DFT results

CaLaAsS (space group R3m) by DFT-PBEsol → c$_{13}$ 40.37 GPa, c$_{33}$ 90.00 GPa, c$_{44}$ 44.19 GPa, Poisson's ratio from the Hill-averaged bulk and shear moduli 0.244, polycrystalline longitudinal sound velocity 4.897 km s⁻¹, aggregate shear-wave velocity V$_{S}$ 2.849 km s⁻¹